Relaxed structures from a DFT study of O3 adsorbed on Ru(10-15) precovered with 1.8 (EtCp) per nm²

They can include metastable forms and reference structures, such as a clean host or a free molecule. Learned potentials proposed many of the starting structures, and made any amorphous part.

A slab (C21H27O3Ru100), relaxed in rev-vdW-DF2 with the first 50 atoms held:
151
Lattice="14.2115 0 0 -6.4626 11.9131 0 0 0 25" pbc="T T F"
Ru 7.378 0.919 6
Ru 6.086 3.301 6
Ru 4.793 5.684 6
Ru 3.501 8.067 6
Ru 2.208 10.449 6
Ru 0.273 0.148 6.134
Ru -1.02 2.53 6.134
Ru -2.312 4.913 6.134
Ru -3.605 7.296 6.134
Ru -4.897 9.678 6.134
Ru 4.793 1.058 6.803
Ru 3.501 3.441 6.803
Ru 2.208 5.824 6.803
Ru 0.916 8.206 6.803
Ru -0.377 10.589 6.803
Ru 11.899 0.287 6.937
Ru 10.607 2.67 6.937
Ru 9.314 5.053 6.937
Ru 8.022 7.435 6.937
Ru 6.729 9.818 6.937
Ru 2.208 1.198 7.607
Ru 0.916 3.581 7.607
Ru -0.377 5.963 7.607
Ru -1.669 8.346 7.607
Ru -2.962 10.729 7.607
Ru 9.314 0.427 7.741
Ru 8.022 2.81 7.741
Ru 6.729 5.192 7.741
Ru 5.437 7.575 7.741
Ru 4.144 9.957 7.741
Ru -0.377 1.338 8.411
Ru -1.669 3.72 8.411
Ru -2.962 6.103 8.411
Ru -4.254 8.485 8.411
Ru -5.547 10.868 8.411
Ru 6.729 0.567 8.544
Ru 5.437 2.949 8.544
Ru 4.144 5.332 8.544
Ru 2.852 7.714 8.544
Ru 1.559 10.097 8.544
Ru 11.25 1.477 9.214
Ru 9.957 3.86 9.214
Ru 8.665 6.242 9.214
Ru 7.372 8.625 9.214
Ru 6.08 11.008 9.214
Ru 4.144 0.706 9.348
Ru 2.852 3.089 9.348
Ru 1.559 5.471 9.348
Ru 0.267 7.854 9.348
Ru -1.026 10.237 9.348
Ru 8.673 1.621 10.013
Ru 7.378 4.003 10.011
Ru 6.078 6.384 10.025
Ru 4.8 8.773 10.019
Ru 3.498 11.146 10.015
Ru 1.562 0.859 10.119
Ru 0.271 3.227 10.129
Ru -1.012 5.612 10.135
Ru -2.316 7.999 10.123
Ru -3.599 10.372 10.123
Ru 6.086 1.764 10.788
Ru 4.795 4.147 10.776
Ru 3.497 6.525 10.785
Ru 2.204 8.91 10.803
Ru 0.913 11.302 10.761
Ru 13.168 0.981 10.926
Ru 10.6 5.754 10.928
Ru 9.293 8.116 10.93
Ru 8.012 10.517 10.94
Ru 11.887 3.36 10.983
Ru 3.471 1.877 11.638
Ru 2.156 4.251 11.614
Ru 0.892 6.655 11.642
Ru -0.427 9.009 11.611
Ru -1.701 11.411 11.627
Ru 10.601 1.126 11.693
Ru 9.296 3.497 11.72
Ru 7.997 5.888 11.699
Ru 6.734 8.269 11.698
Ru 5.431 10.657 11.704
Ru 0.85 1.988 12.347
Ru -0.401 4.391 12.348
Ru -1.683 6.8 12.319
Ru -3.045 9.167 12.344
Ru -4.245 11.582 12.301
Ru 7.984 1.284 12.464
Ru 6.707 3.599 12.457
Ru 4.116 8.398 12.462
Ru 2.818 10.809 12.531
Ru 5.417 6.007 12.571
Ru 10.003 6.962 13.133
Ru 5.458 1.41 13.212
Ru 12.569 2.186 13.156
Ru 4.158 3.744 13.236
Ru 11.291 4.627 13.168
Ru 2.837 6.137 13.235
Ru 8.705 9.419 13.158
Ru 0.224 10.932 13.207
Ru 7.457 11.637 13.182
Ru 1.571 8.586 13.263
H 5.098 8.794 14.574
O 7.909 10.405 14.6
H 6.696 8.09 14.682
C 3.186 10.668 14.713
C 2.296 11.793 14.723
H 9.131 0.907 14.827
H 0.068 4.457 14.842
C 5.935 5.46 14.758
C 5.135 6.641 14.834
O 12.214 1.588 14.884
H 7.019 5.47 14.862
H 4.254 10.783 14.899
H 8.907 4.213 15.047
C 5.102 4.291 15.099
C 9.702 4.958 15.067
C 9.502 6.394 15.145
H -0.524 6.888 15.062
C 5.685 8.011 15.11
C 2.402 9.469 15.079
C 3.753 6.237 15.16
C -3.395 6.983 15.206
C 0.958 11.364 15.15
C 11.081 4.652 15.321
C 3.755 4.78 15.273
C -2.413 5.896 15.284
C 1.028 9.909 15.265
H 6.336 1.286 15.374
H 8.576 6.878 15.456
H -3.173 7.996 15.542
H -1.845 11.276 15.472
H 5.506 3.423 15.62
H 11.422 3.69 15.709
C -1 6.142 15.729
H 2.838 8.675 15.682
O 11.28 1.611 15.807
H 2.96 4.218 15.764
C -0.112 4.911 15.838
H 3.116 6.839 15.812
H 0.273 9.319 15.787
C 6.508 0.343 15.96
H 0.868 5.183 16.258
C -1.292 11.633 16.357
H -0.558 4.132 16.475
C 5.727 8.359 16.604
H -1.066 6.633 16.722
H 6.18 9.351 16.74
H 4.538 0.455 16.875
H 7.048 0.683 16.866
H -1.146 10.782 17.039
H 4.724 8.367 17.056
H 6.336 7.621 17.151

A slab (C21H27O3Ru100), relaxed in rev-vdW-DF2 with the first 50 atoms held:
151
Lattice="14.2115 0 0 -6.4626 11.9131 0 0 0 25" pbc="T T F"
Ru 7.378 0.919 6
Ru 6.086 3.301 6
Ru 4.793 5.684 6
Ru 3.501 8.067 6
Ru 2.208 10.449 6
Ru 0.273 0.148 6.134
Ru -1.02 2.53 6.134
Ru -2.312 4.913 6.134
Ru -3.605 7.296 6.134
Ru -4.897 9.678 6.134
Ru 4.793 1.058 6.803
Ru 3.501 3.441 6.803
Ru 2.208 5.824 6.803
Ru 0.916 8.206 6.803
Ru -0.377 10.589 6.803
Ru 11.899 0.287 6.937
Ru 10.607 2.67 6.937
Ru 9.314 5.053 6.937
Ru 8.022 7.435 6.937
Ru 6.729 9.818 6.937
Ru 2.208 1.198 7.607
Ru 0.916 3.581 7.607
Ru -0.377 5.963 7.607
Ru -1.669 8.346 7.607
Ru -2.962 10.729 7.607
Ru 9.314 0.427 7.741
Ru 8.022 2.81 7.741
Ru 6.729 5.192 7.741
Ru 5.437 7.575 7.741
Ru 4.144 9.957 7.741
Ru -0.377 1.338 8.411
Ru -1.669 3.72 8.411
Ru -2.962 6.103 8.411
Ru -4.254 8.485 8.411
Ru -5.547 10.868 8.411
Ru 6.729 0.567 8.544
Ru 5.437 2.949 8.544
Ru 4.144 5.332 8.544
Ru 2.852 7.714 8.544
Ru 1.559 10.097 8.544
Ru 11.25 1.477 9.214
Ru 9.957 3.86 9.214
Ru 8.665 6.242 9.214
Ru 7.372 8.625 9.214
Ru 6.08 11.008 9.214
Ru 4.144 0.706 9.348
Ru 2.852 3.089 9.348
Ru 1.559 5.471 9.348
Ru 0.267 7.854 9.348
Ru -1.026 10.237 9.348
Ru 8.671 1.619 10.009
Ru 7.376 4.004 10.009
Ru 6.079 6.385 10.026
Ru 4.802 8.773 10.021
Ru 3.497 11.147 10.016
Ru 1.567 0.852 10.123
Ru 0.27 3.23 10.13
Ru -1.013 5.611 10.132
Ru -2.312 8 10.12
Ru -3.607 10.378 10.131
Ru 6.088 1.764 10.786
Ru 4.795 4.147 10.775
Ru 3.498 6.527 10.786
Ru 2.206 8.908 10.804
Ru 0.909 11.302 10.762
Ru 13.175 0.97 10.94
Ru 10.595 5.763 10.922
Ru 9.297 8.114 10.905
Ru 8.011 10.52 10.946
Ru 11.882 3.374 10.958
Ru 3.475 1.875 11.638
Ru 2.152 4.252 11.613
Ru 0.89 6.654 11.648
Ru -0.425 9.01 11.611
Ru -1.702 11.41 11.63
Ru 10.612 1.132 11.686
Ru 9.293 3.5 11.72
Ru 7.998 5.889 11.7
Ru 6.742 8.276 11.695
Ru 5.434 10.666 11.708
Ru 0.871 1.999 12.342
Ru -0.417 4.384 12.35
Ru -1.685 6.804 12.317
Ru -3.037 9.169 12.338
Ru -4.268 11.587 12.325
Ru 7.983 1.284 12.461
Ru 6.711 3.602 12.456
Ru 4.118 8.399 12.463
Ru 2.818 10.811 12.53
Ru 5.418 6.003 12.571
Ru 12.622 2.171 13.112
Ru 10.007 6.97 13.126
Ru 8.717 9.41 13.148
Ru 5.461 1.412 13.207
Ru 4.155 3.742 13.234
Ru 11.261 4.62 13.165
Ru 2.84 6.136 13.235
Ru 0.23 10.935 13.21
Ru 1.579 8.586 13.265
Ru 7.356 11.752 13.319
H 5.131 8.777 14.563
O 8.028 10.311 14.588
H 6.722 8.061 14.68
C 3.227 10.667 14.705
C 2.333 11.789 14.713
H 9.152 0.91 14.795
C 5.94 5.437 14.758
C 5.15 6.624 14.833
O 12.189 1.527 14.874
H 0.104 4.42 14.863
H 7.024 5.435 14.857
H 4.301 10.784 14.868
O 12.834 0.281 15.002
H 8.979 4.076 15.047
H -0.518 6.855 15.017
C 5.099 4.275 15.098
C 9.761 4.834 15.055
C 9.523 6.273 15.114
C 5.709 7.992 15.106
C 2.444 9.469 15.072
C 0.994 11.36 15.144
C 3.763 6.23 15.158
C -3.393 6.896 15.2
C 11.144 4.574 15.334
C 3.755 4.773 15.272
C -2.384 5.834 15.284
C 1.07 9.903 15.262
H 6.408 1.291 15.42
H 8.586 6.729 15.434
H -1.816 11.329 15.461
H 5.495 3.402 15.619
H -3.2 7.907 15.561
H 11.559 3.626 15.677
C -0.973 6.119 15.71
H 2.883 8.67 15.667
H 2.957 4.216 15.762
C -0.061 4.909 15.843
H 3.132 6.836 15.812
H 0.321 9.314 15.793
C 6.561 0.333 15.98
H 0.923 5.215 16.229
C -1.253 11.64 16.357
H -0.475 4.149 16.522
C 5.752 8.352 16.596
H -1.039 6.638 16.688
H 6.205 9.346 16.721
H 4.595 0.456 16.904
H 7.105 0.631 16.899
H 4.749 8.366 17.048
H -1.127 10.759 17.005
H 6.36 7.619 17.149

A slab (C21H27O3Ru100), relaxed in rev-vdW-DF2 with the first 50 atoms held:
151
Lattice="14.2115 0 0 -6.4626 11.9131 0 0 0 25" pbc="T T F"
Ru 7.378 0.919 6
Ru 6.086 3.301 6
Ru 4.793 5.684 6
Ru 3.501 8.067 6
Ru 2.208 10.449 6
Ru 0.273 0.148 6.134
Ru -1.02 2.53 6.134
Ru -2.312 4.913 6.134
Ru -3.605 7.296 6.134
Ru -4.897 9.678 6.134
Ru 4.793 1.058 6.803
Ru 3.501 3.441 6.803
Ru 2.208 5.824 6.803
Ru 0.916 8.206 6.803
Ru -0.377 10.589 6.803
Ru 11.899 0.287 6.937
Ru 10.607 2.67 6.937
Ru 9.314 5.053 6.937
Ru 8.022 7.435 6.937
Ru 6.729 9.818 6.937
Ru 2.208 1.198 7.607
Ru 0.916 3.581 7.607
Ru -0.377 5.963 7.607
Ru -1.669 8.346 7.607
Ru -2.962 10.729 7.607
Ru 9.314 0.427 7.741
Ru 8.022 2.81 7.741
Ru 6.729 5.192 7.741
Ru 5.437 7.575 7.741
Ru 4.144 9.957 7.741
Ru -0.377 1.338 8.411
Ru -1.669 3.72 8.411
Ru -2.962 6.103 8.411
Ru -4.254 8.485 8.411
Ru -5.547 10.868 8.411
Ru 6.729 0.567 8.544
Ru 5.437 2.949 8.544
Ru 4.144 5.332 8.544
Ru 2.852 7.714 8.544
Ru 1.559 10.097 8.544
Ru 11.25 1.477 9.214
Ru 9.957 3.86 9.214
Ru 8.665 6.242 9.214
Ru 7.372 8.625 9.214
Ru 6.08 11.008 9.214
Ru 4.144 0.706 9.348
Ru 2.852 3.089 9.348
Ru 1.559 5.471 9.348
Ru 0.267 7.854 9.348
Ru -1.026 10.237 9.348
Ru 8.668 1.618 10.022
Ru 7.377 4.001 10.014
Ru 6.075 6.383 10.023
Ru 4.786 8.763 10.016
Ru 3.497 11.155 10.015
Ru 1.567 0.854 10.122
Ru 0.287 3.234 10.141
Ru -1.002 5.62 10.13
Ru -2.308 8.005 10.138
Ru -3.61 10.369 10.129
Ru 4.795 4.154 10.749
Ru 6.081 1.771 10.777
Ru 3.487 6.524 10.759
Ru 2.196 8.895 10.762
Ru 0.923 11.291 10.777
Ru 13.171 0.97 10.946
Ru 11.883 3.365 10.949
Ru 10.62 5.751 10.926
Ru 8.005 10.512 10.941
Ru 9.298 8.123 10.965
Ru -1.732 11.387 11.605
Ru 10.597 1.119 11.716
Ru 3.465 1.878 11.653
Ru 9.293 3.502 11.709
Ru 2.179 4.293 11.659
Ru 8.032 5.896 11.684
Ru 0.923 6.675 11.675
Ru 6.691 8.241 11.716
Ru -0.375 9.026 11.655
Ru 5.387 10.649 11.715
Ru 0.861 2.018 12.337
Ru -0.408 4.38 12.338
Ru -1.668 6.808 12.316
Ru -3.016 9.171 12.347
Ru -4.271 11.566 12.316
Ru 7.968 1.272 12.546
Ru 6.739 3.659 12.494
Ru 5.396 6.071 12.528
Ru 4.073 8.35 12.497
Ru 2.822 10.739 12.466
Ru 12.594 2.199 13.088
Ru 11.279 4.589 13.132
Ru 8.675 9.376 13.147
Ru 5.392 1.364 13.23
Ru 4.177 3.784 13.17
Ru 10.009 6.912 13.151
Ru 0.265 10.967 13.222
Ru 7.41 11.727 13.152
Ru 2.843 6.119 13.401
Ru 1.565 8.614 13.39
O 5.847 4.728 13.957
H 5.109 8.91 14.454
C 8.333 0.977 14.764
C 7.444 2.094 14.825
H 9.413 1.058 14.893
H 7.76 3.132 14.923
C 10.187 4.504 15.034
C 9.399 5.741 15.014
H -0.616 6.968 14.992
O 2.617 5.819 15.067
H 8.309 5.763 15.079
O 1.38 8.524 15.096
C 1.091 11.68 15.088
C 6.101 1.656 15.217
H 3.293 2.257 15.237
H 9.764 3.513 15.186
H -1.991 9.061 15.177
C 7.985 9.31 15.234
C -5.153 10.271 15.155
H 4.089 11.054 15.151
C -5.771 11.609 15.159
C 6.176 0.192 15.255
C 11.553 4.865 15.324
C 10.29 6.824 15.343
C 6.736 10.028 15.265
C 7.017 11.435 15.296
H 1.235 0.603 15.42
C -2.594 6.295 15.448
C 5.415 9.373 15.44
H -4.122 10.102 15.466
H 12.773 0.281 15.632
H 8.05 8.275 15.569
H 1.511 10.814 15.6
H -1.871 4.2 15.677
H -4.195 7.8 15.733
H -1.046 11.491 15.741
C -1.37 7.073 15.797
H 5.358 3.528 15.936
C 4.295 10.284 15.914
H 5.533 8.497 16.102
C -1.607 8.551 16.081
H 3.378 9.7 16.068
C 3.772 2.077 16.218
C 5.252 2.46 16.182
H -0.659 9.03 16.354
H 3.63 1.012 16.465
H -0.89 6.584 16.666
H -2.328 8.699 16.901
H 4.556 10.791 16.857
H 3.235 2.677 16.967
H 5.685 2.328 17.193

A slab (C21H27O3Ru100), relaxed in rev-vdW-DF2 with the first 50 atoms held:
151
Lattice="14.2115 0 0 -6.4626 11.9131 0 0 0 25" pbc="T T F"
Ru 7.378 0.919 6
Ru 6.086 3.301 6
Ru 4.793 5.684 6
Ru 3.501 8.067 6
Ru 2.208 10.449 6
Ru 0.273 0.148 6.134
Ru -1.02 2.53 6.134
Ru -2.312 4.913 6.134
Ru -3.605 7.296 6.134
Ru -4.897 9.678 6.134
Ru 4.793 1.058 6.803
Ru 3.501 3.441 6.803
Ru 2.208 5.824 6.803
Ru 0.916 8.206 6.803
Ru -0.377 10.589 6.803
Ru 11.899 0.287 6.937
Ru 10.607 2.67 6.937
Ru 9.314 5.053 6.937
Ru 8.022 7.435 6.937
Ru 6.729 9.818 6.937
Ru 2.208 1.198 7.607
Ru 0.916 3.581 7.607
Ru -0.377 5.963 7.607
Ru -1.669 8.346 7.607
Ru -2.962 10.729 7.607
Ru 9.314 0.427 7.741
Ru 8.022 2.81 7.741
Ru 6.729 5.192 7.741
Ru 5.437 7.575 7.741
Ru 4.144 9.957 7.741
Ru -0.377 1.338 8.411
Ru -1.669 3.72 8.411
Ru -2.962 6.103 8.411
Ru -4.254 8.485 8.411
Ru -5.547 10.868 8.411
Ru 6.729 0.567 8.544
Ru 5.437 2.949 8.544
Ru 4.144 5.332 8.544
Ru 2.852 7.714 8.544
Ru 1.559 10.097 8.544
Ru 11.25 1.477 9.214
Ru 9.957 3.86 9.214
Ru 8.665 6.242 9.214
Ru 7.372 8.625 9.214
Ru 6.08 11.008 9.214
Ru 4.144 0.706 9.348
Ru 2.852 3.089 9.348
Ru 1.559 5.471 9.348
Ru 0.267 7.854 9.348
Ru -1.026 10.237 9.348
Ru 8.67 1.619 10.009
Ru 7.375 4.005 10.01
Ru 6.078 6.385 10.026
Ru 4.801 8.774 10.021
Ru 3.498 11.147 10.016
Ru 1.567 0.852 10.123
Ru 0.27 3.231 10.13
Ru -1.013 5.611 10.133
Ru -2.312 8 10.121
Ru -3.609 10.378 10.13
Ru 6.089 1.766 10.787
Ru 4.795 4.147 10.776
Ru 3.498 6.528 10.786
Ru 2.205 8.908 10.804
Ru 0.907 11.302 10.762
Ru 13.175 0.971 10.939
Ru 10.595 5.763 10.922
Ru 9.297 8.114 10.905
Ru 8.011 10.52 10.946
Ru 11.882 3.374 10.958
Ru 3.476 1.876 11.639
Ru 2.152 4.251 11.614
Ru 0.89 6.655 11.648
Ru -0.425 9.01 11.611
Ru -1.707 11.408 11.628
Ru 10.612 1.133 11.684
Ru 9.294 3.502 11.719
Ru 7.997 5.888 11.7
Ru 6.742 8.277 11.694
Ru 5.435 10.667 11.707
Ru 0.871 2 12.342
Ru -1.685 6.804 12.317
Ru -3.037 9.169 12.338
Ru -4.266 11.587 12.325
Ru -0.417 4.384 12.35
Ru 7.987 1.283 12.456
Ru 6.712 3.604 12.457
Ru 4.117 8.4 12.464
Ru 2.822 10.816 12.532
Ru 5.418 6.004 12.572
Ru 12.621 2.171 13.112
Ru 10.005 6.968 13.126
Ru 8.716 9.41 13.148
Ru 5.456 1.405 13.212
Ru 4.153 3.744 13.235
Ru 11.26 4.62 13.165
Ru 2.839 6.139 13.235
Ru 0.23 10.943 13.207
Ru 1.574 8.594 13.265
Ru 7.352 11.752 13.318
H 5.141 8.779 14.552
O 8.021 10.309 14.586
H 6.729 8.061 14.685
C 3.239 10.646 14.706
C 2.404 11.81 14.688
H 9.279 0.91 14.765
C 5.935 5.438 14.762
C 5.151 6.63 14.833
O 12.178 1.522 14.87
H 0.1 4.434 14.872
H 7.019 5.429 14.862
H 4.316 10.715 14.874
O 12.824 0.277 14.998
H 8.989 4.057 15.045
H -0.529 6.87 15.01
C 5.085 4.282 15.101
C 9.766 4.822 15.053
C 9.515 6.26 15.11
C 5.713 7.996 15.104
C 2.399 9.488 15.082
C 1.04 11.446 15.107
H 6.355 1.357 15.239
C 3.762 6.245 15.155
C -3.407 6.894 15.203
C 11.151 4.575 15.335
C 3.743 4.789 15.27
C -2.389 5.841 15.288
C 1.045 9.995 15.261
H 8.573 6.707 15.427
H 5.473 3.409 15.627
H -3.225 7.906 15.567
H 11.575 3.631 15.677
C -0.98 6.137 15.709
H 2.795 8.685 15.704
H 2.941 4.237 15.759
C -0.061 4.932 15.849
H 3.135 6.858 15.806
H 0.264 9.457 15.802
C 6.605 0.464 15.883
H -0.81 11.872 16.103
H 0.923 5.245 16.226
H -0.469 4.177 16.537
C 5.743 8.364 16.592
H -1.046 6.663 16.683
H 6.199 9.357 16.716
H 8.158 1.573 16.953
H 4.735 8.385 17.033
C 7.243 1.003 17.172
H 6.342 7.632 17.157
H 6.546 1.664 17.707
H 7.514 0.173 17.842

A slab (C21H27O3Ru100), relaxed in rev-vdW-DF2 with the first 50 atoms held:
151
Lattice="14.2115 0 0 -6.4626 11.9131 0 0 0 27.5" pbc="T T F"
Ru 7.378 0.919 6
Ru 6.086 3.301 6
Ru 4.793 5.684 6
Ru 3.501 8.067 6
Ru 2.208 10.449 6
Ru 0.273 0.148 6.134
Ru -1.02 2.53 6.134
Ru -2.312 4.913 6.134
Ru -3.605 7.296 6.134
Ru -4.897 9.678 6.134
Ru 4.793 1.058 6.803
Ru 3.501 3.441 6.803
Ru 2.208 5.824 6.803
Ru 0.916 8.206 6.803
Ru -0.377 10.589 6.803
Ru 11.899 0.287 6.937
Ru 10.607 2.67 6.937
Ru 9.314 5.053 6.937
Ru 8.022 7.435 6.937
Ru 6.729 9.818 6.937
Ru 2.208 1.198 7.607
Ru 0.916 3.581 7.607
Ru -0.377 5.963 7.607
Ru -1.669 8.346 7.607
Ru -2.962 10.729 7.607
Ru 9.314 0.427 7.741
Ru 8.022 2.81 7.741
Ru 6.729 5.192 7.741
Ru 5.437 7.575 7.741
Ru 4.144 9.957 7.741
Ru -0.377 1.338 8.41
Ru -1.669 3.72 8.41
Ru -2.962 6.103 8.41
Ru -4.254 8.485 8.41
Ru -5.547 10.868 8.41
Ru 6.729 0.567 8.544
Ru 5.437 2.949 8.544
Ru 4.144 5.332 8.544
Ru 2.852 7.714 8.544
Ru 1.559 10.097 8.544
Ru 11.25 1.477 9.214
Ru 9.957 3.86 9.214
Ru 8.665 6.242 9.214
Ru 7.372 8.625 9.214
Ru 6.08 11.008 9.214
Ru 4.144 0.706 9.348
Ru 2.852 3.089 9.348
Ru 1.559 5.471 9.348
Ru 0.267 7.854 9.348
Ru -1.026 10.237 9.348
Ru 8.672 1.624 10.013
Ru 7.375 4 10.026
Ru 6.085 6.388 10.014
Ru 4.792 8.771 10.006
Ru 3.503 11.15 10.002
Ru 1.564 0.842 10.129
Ru 0.276 3.233 10.115
Ru -1.009 5.616 10.13
Ru -2.302 7.998 10.118
Ru -3.604 10.385 10.129
Ru 6.082 1.761 10.79
Ru 4.782 4.149 10.77
Ru 3.497 6.529 10.793
Ru 2.21 8.909 10.794
Ru 0.911 11.287 10.794
Ru 13.177 0.983 10.942
Ru 11.881 3.356 10.948
Ru 9.318 8.13 10.934
Ru 10.584 5.75 10.955
Ru 8.004 10.504 10.962
Ru 3.452 1.863 11.607
Ru 2.181 4.271 11.635
Ru 0.899 6.65 11.649
Ru -1.696 11.417 11.64
Ru 10.575 1.118 11.717
Ru 9.304 3.502 11.721
Ru 8.008 5.889 11.712
Ru 6.701 8.263 11.719
Ru -0.392 9.042 11.651
Ru 5.417 10.638 11.712
Ru 0.901 2.036 12.314
Ru -0.422 4.415 12.328
Ru -1.684 6.767 12.329
Ru -2.953 9.194 12.307
Ru -4.291 11.55 12.337
Ru 7.996 1.22 12.46
Ru 6.684 3.641 12.543
Ru 5.38 6.042 12.468
Ru 4.099 8.389 12.472
Ru 2.807 10.778 12.477
Ru 11.309 4.583 13.089
Ru 10.009 6.977 13.149
Ru 8.735 9.298 13.142
Ru 7.408 11.763 13.149
Ru 12.598 2.208 13.152
Ru 4.096 3.774 13.228
Ru 2.876 6.224 13.229
Ru 1.611 8.587 13.232
Ru 0.322 10.948 13.229
Ru 5.449 1.399 13.264
H 4 11.217 14.608
C 7.072 3.379 14.741
C 6.162 4.484 14.774
H 8.15 3.48 14.867
H 6.462 5.532 14.85
H -2.046 9.885 14.883
C 0.155 0.816 15.108
C -0.494 2.142 15.11
C 6.311 2.166 15.108
C 8.898 6.97 15.08
H -0.986 7.552 15.063
C 8.278 8.302 15.075
H 9.386 1.48 15.168
C 4.831 4.035 15.198
H 8.354 6.044 15.246
C 12.058 0.523 15.322
C 12.305 1.936 15.311
C 4.932 2.575 15.288
H 0.036 3.062 15.347
H 2.005 4.377 15.324
C 10.302 7.139 15.35
H 7.216 8.462 15.268
C -4.877 9.265 15.274
C 6.862 11.745 15.269
H 1.202 0.679 15.379
C -3.625 8.538 15.382
C 4.291 11.756 15.546
H 6.983 10.73 15.646
H 6.759 1.338 15.658
H 11.596 2.683 15.667
H 3.968 5.921 15.721
H -3.218 6.368 15.687
C -2.31 9.171 15.695
H -4.985 10.272 15.676
H 4.19 1.962 15.802
C -1.161 8.202 15.939
C 9.609 0.753 15.968
H 8.701 0.159 16.146
C 3.972 4.882 16.113
H -0.232 8.759 16.133
C 2.535 4.389 16.293
H 4.443 10.946 16.283
H -2.449 9.809 16.59
H 2.505 3.371 16.71
H -1.355 7.568 16.818
H 9.841 1.306 16.891
H 1.982 5.047 16.979
H 4.467 4.936 17.102
O -1.41 11.073 18.615
O -2.003 9.203 19.661
O -1.478 10.391 19.731

A slab (C21H27O3Ru100), relaxed in rev-vdW-DF2 with the first 50 atoms held:
151
Lattice="14.2115 0 0 -6.4626 11.9131 0 0 0 27.5" pbc="T T F"
Ru 7.378 0.919 6
Ru 6.086 3.301 6
Ru 4.793 5.684 6
Ru 3.501 8.067 6
Ru 2.208 10.449 6
Ru 0.273 0.148 6.134
Ru -1.02 2.53 6.134
Ru -2.312 4.913 6.134
Ru -3.605 7.296 6.134
Ru -4.897 9.678 6.134
Ru 4.793 1.058 6.803
Ru 3.501 3.441 6.803
Ru 2.208 5.824 6.803
Ru 0.916 8.206 6.803
Ru -0.377 10.589 6.803
Ru 11.899 0.287 6.937
Ru 10.607 2.67 6.937
Ru 9.314 5.053 6.937
Ru 8.022 7.435 6.937
Ru 6.729 9.818 6.937
Ru 2.208 1.198 7.607
Ru 0.916 3.581 7.607
Ru -0.377 5.963 7.607
Ru -1.669 8.346 7.607
Ru -2.962 10.729 7.607
Ru 9.314 0.427 7.741
Ru 8.022 2.81 7.741
Ru 6.729 5.192 7.741
Ru 5.437 7.575 7.741
Ru 4.144 9.957 7.741
Ru -0.377 1.338 8.41
Ru -1.669 3.72 8.41
Ru -2.962 6.103 8.41
Ru -4.254 8.485 8.41
Ru -5.547 10.868 8.41
Ru 6.729 0.567 8.544
Ru 5.437 2.949 8.544
Ru 4.144 5.332 8.544
Ru 2.852 7.714 8.544
Ru 1.559 10.097 8.544
Ru 11.25 1.477 9.214
Ru 9.957 3.86 9.214
Ru 8.665 6.242 9.214
Ru 7.372 8.625 9.214
Ru 6.08 11.008 9.214
Ru 4.144 0.706 9.348
Ru 2.852 3.089 9.348
Ru 1.559 5.471 9.348
Ru 0.267 7.854 9.348
Ru -1.026 10.237 9.348
Ru 8.673 1.624 10.013
Ru 7.375 4 10.025
Ru 6.085 6.388 10.013
Ru 4.792 8.772 10.006
Ru 3.503 11.15 10.002
Ru 1.564 0.841 10.129
Ru 0.276 3.233 10.115
Ru -1.008 5.616 10.129
Ru -2.301 7.997 10.118
Ru -3.603 10.385 10.128
Ru 6.082 1.761 10.79
Ru 4.781 4.15 10.769
Ru 3.496 6.529 10.794
Ru 2.209 8.91 10.794
Ru 0.911 11.288 10.793
Ru 13.177 0.983 10.942
Ru 11.881 3.356 10.948
Ru 9.317 8.13 10.932
Ru 10.585 5.75 10.955
Ru 8.004 10.504 10.96
Ru 3.45 1.862 11.607
Ru 2.182 4.271 11.634
Ru 0.9 6.651 11.649
Ru -1.696 11.416 11.639
Ru 10.576 1.117 11.718
Ru 9.303 3.502 11.722
Ru 8.008 5.889 11.711
Ru 6.699 8.262 11.719
Ru -0.391 9.042 11.652
Ru 5.416 10.638 11.712
Ru 0.901 2.035 12.314
Ru -0.422 4.416 12.328
Ru -1.682 6.767 12.328
Ru -2.954 9.193 12.306
Ru -4.291 11.548 12.337
Ru 7.996 1.22 12.46
Ru 6.682 3.642 12.542
Ru 5.382 6.045 12.469
Ru 4.099 8.389 12.472
Ru 2.806 10.779 12.477
Ru 11.31 4.584 13.088
Ru 10.009 6.972 13.148
Ru 8.732 9.291 13.139
Ru 7.411 11.764 13.148
Ru 12.6 2.209 13.153
Ru 4.094 3.773 13.228
Ru 2.876 6.222 13.231
Ru 1.613 8.589 13.233
Ru 0.324 10.95 13.228
Ru 5.448 1.401 13.262
H 4.012 11.226 14.618
C 7.041 3.402 14.738
C 6.121 4.504 14.768
H 6.414 5.555 14.842
H -1.99 9.714 14.82
H 8.117 3.511 14.884
H -1.049 7.34 15.024
C 0.167 0.82 15.103
H 9.419 1.521 15.124
C -0.475 2.15 15.105
C 6.283 2.187 15.108
C 8.847 6.945 15.066
C 8.27 8.296 15.065
C 4.797 4.051 15.207
H 8.271 6.034 15.205
C 12.069 0.54 15.32
C 12.324 1.951 15.312
C 4.905 2.594 15.296
H 0.06 3.067 15.343
H 1.954 4.473 15.261
H 7.216 8.488 15.27
C -4.851 9.222 15.258
C 6.869 11.754 15.267
H 1.214 0.678 15.372
C 10.25 7.06 15.352
C -3.624 8.445 15.358
C 4.296 11.784 15.546
C -2.278 9.029 15.649
H 6.987 10.739 15.647
H 6.739 1.362 15.656
H 11.622 2.702 15.672
H 3.946 5.943 15.723
H -3.299 6.263 15.688
H -4.922 10.231 15.665
H 4.158 1.981 15.801
C 9.616 0.798 15.935
C -1.167 8.013 15.892
H -0.203 8.525 16.04
H 8.698 0.214 16.094
C 3.919 4.899 16.103
C 2.47 4.43 16.238
H 4.435 10.991 16.303
H -2.39 9.695 16.526
H 2.416 3.391 16.602
H -1.355 7.399 16.785
H 9.834 1.356 16.858
H 1.922 5.056 16.956
H 4.382 4.936 17.108
O 0.292 6.271 18.768
O 0.658 5.827 19.944
O 1.739 5.109 19.991
